DFT results

According to r²SCAN+rVV10, BeCN2 (P63/mmc) has a net magnetic moment μ of 0.00 μB per atom.
According to r²SCAN+rVV10, LiInGe2P4 (I-4) has a calculated band gap of 1.47 eV.
According to DFT-r2SCAN, ZrSbO3F3 (R3) has a net magnetic moment μ of 0.00 μB per atom.
According to DFT-r2SCAN, Li3Mn2Fe3O8 (P-42m) has a density ρ of 4.82 g/cm³, a cohesive energy of 4.88 eV atom⁻¹ and a total DOS at the Fermi energy of 0.332 per eV per atom.
According to DFT-r2SCAN, SrBe2As2 (P-3m1) (without spin polarization) has an atomic volume of 19.1 Å³/atom.
According to r²SCAN+rVV10, NiFe(CN2)2 (P-6m2) has a calculated minimum direct band gap of 0.58 eV.
According to the RPA on formation and cohesion (on PBEsol's orbitals), AgCuS4 (P2/m) has an energy of formation from the elements within the RPA of -0.06 eV atom⁻¹ and a RPA atomization energy per atom of 2.83 eV atom⁻¹.
At the r²SCAN+rVV10 level, FeOF (P31m) shows a maximum on-site magnetic moment of 3.76 μ_B, a saturation magnetization of 0.61 T and a lowest energy among non-FM spin configurations, referenced to FM of -345 meV per magnetic atom. In experiments on FeOF (tetragonal, P42/mnm), the ordered moment is 4.8 μB (for Fe, neutron diffraction).